Q: What does WC give for the (110) surface of HgSnBi2 in Fm-3m (5.4 Å film) (remark: doubtful)?
A: The average DOS within approximately ±0.2 eV of the Fermi level is 0.322 states/eV per atom.